formula; symmetry; theory; remark; formation energy referenced to the I4/m phases of Sr5Se4Te and Sr5S4Te [meV/atom]
Sr5SeS3Te; Cm; HSE06 hybrid DFT; doubtful: it includes the strain energy of another functional's geometry; 3.122